1. a CuInP2S6-type monolayer of CuGaP2Se6, in a form that is antipolar, with alternate rows of cells reversed, on the polar form's lattice: r²SCAN+rVV10 (remark: not checked against measurements) energy relative to the polar form -44.5 meV per 10-atom cell
2. monolayer CuYP2S6 with a CuInP2S6-type structure, paraelectric phase, fully relaxed: DFT (PBEsol) (remark: not checked against measurements) energy relative to the polar form 139.20 meV per 10-atom cell